transition-state theory on r2SCAN+rVV10 gives the reaction RuO4 → RuO3* + O* at a full inhibitor layer of butyltrihydroxysilane (bound by Si(nBu)(OH)3 → SiC4H11O3* + ½ H2; 5.6 per nm²) on bare TiN(100) (1.78 nm² cell, gas at 10 Pa) (remark: not checked against measurements; from a constrained structure, not a true saddle; the final products' energy is unknown; with estimated vibrations) a log10(r_net / s⁻¹) per site at 150 °C, competing reactions neglected of -29.1, a log10(r_net / s⁻¹) per site at 250 °C, competing reactions neglected of -23.7 and a log10(r_net / s⁻¹) per site at 350 °C, competing reactions neglected of -19.9. transition-state theory on rev-vdW-DF2//r2SCAN+rVV10 predicts that the reaction HfCl4 → HfCl3* + Cl* at a full inhibitor layer of benzoic acid (bound by PhCOOH + OH* → C7H5O2* + H2O; 5.0 per nm²) on amorphous HfO2 with 6.7 OH per 100 Å² of surface (supercell area 1.19 nm², p_gas = 10 Pa) (remark: not checked against measurements; a higher saddle may lie on the way; one patch of a glass that a learned potential made; the product can fall back, so it assumes a further step that takes 1 s; with estimated vibrations) has a log10(r_net / s⁻¹) per site at 150 °C, competing reactions neglected of -43.4, a log10(r_net / s⁻¹) per site at 250 °C, competing reactions neglected of -37.7 and a log10(r_net / s⁻¹) per site at 350 °C, competing reactions neglected of -33.8. transition-state theory on HSE06-D3(BJ)//r2SCAN+rVV10 predicts that the reaction [C8H17O3P]H* + HfCl4 → [C8H17O3P]HfCl3* + HCl at a full inhibitor layer of octylphosphonic acid (bound by OctPO3H2 + OH* → PC8H18O3* + H2O; 4.1 per nm²), less one molecule per cell, on amorphous SiO2 with 4.1 OH per nm² (1.45 nm² cell, gas at 10 Pa) (remark: not checked against measurements; a higher saddle may lie on the way; from a constrained structure, not a true saddle; one patch of a glass that a learned potential made; the products lie above the transition state; the reference layer relaxed to a lower form; the separated products may be too high; the slab has a lower form; with estimated vibrations) has a log10(r_net / s⁻¹) per site at 150 °C, competing reactions neglected of 2.4, a log10(r_net / s⁻¹) per site at 250 °C, competing reactions neglected of 1.9 and a log10(r_net / s⁻¹) per site at 350 °C, competing reactions neglected of 1.6. transition-state theory on r2SCAN+rVV10 gives the reaction HfCl4 → HfCl3* + Cl* at a full inhibitor layer of (3-aminopropyl)triethoxysilane (bound by APTES → SiC7H18NO2* + C2H5O*; 1.3 per nm²) on clean W(110) (supercell area 1.48 nm², p_gas = 10 Pa) (remark: not checked against measurements; from a constrained structure, not a true saddle; the inhibitors move aside, over an unknown barrier; the product can fall back, so it assumes a further step that takes 1 s; the reference layer relaxed to a lower form; the top may be a constrained point on the way into the layer; with estimated vibrations) a log10(r_net / s⁻¹) per site at 150 °C, competing reactions neglected of -0.3, a log10(r_net / s⁻¹) per site at 250 °C, competing reactions neglected of -0.5 and a log10(r_net / s⁻¹) per site at 350 °C, competing reactions neglected of -1.4. transition-state theory on r2SCAN+rVV10 predicts that the reaction C2F3O2* → C2F3O* + O* at a full inhibitor layer of CF3COOH (bound by CF3COOH → C2O2F3* + ½ H2; 6.1 per nm²) on bare Cu(111) (1.48 nm² cell) (remark: this method missed its lab check on layers' densities and losses; faster ways of decomposing weren't searched; other bonds change too; the product can fall back, so it assumes a further step that takes 1 s; the products may lie far above their lowest places; with estimated vibrations) has a log10(r_net / s⁻¹) per site at 150 °C, competing reactions neglected of -21.5, a log10(r_net / s⁻¹) per site at 250 °C, competing reactions neglected of -17.5, a log10(r_net / s⁻¹) per site at 350 °C, competing reactions neglected of -14.7 and a log10(r_net / s⁻¹) per site at 450 °C, competing reactions neglected of -12.7.